linear response in PBEsol gives LaThBeSi3 (space group Imm2) an electron-phonon mass enhancement parameter λ of 0.26. linear response in PBEsol gives intermetallic Nb3ReRu2 (space group P-3m1, trigonal) an electron-phonon mass enhancement parameter λ of 3.17. linear response in PBEsol gives CaC6 (space group R-3m) an electron-phonon mass enhancement parameter λ of 0.80. Experimentally, it has an electron–phonon coupling constant of 0.7 (specific heat). linear response in PBEsol gives intermetallic TiCu2Zn (space group Fm-3m, cubic) an electron-phonon mass enhancement parameter λ of 0.24.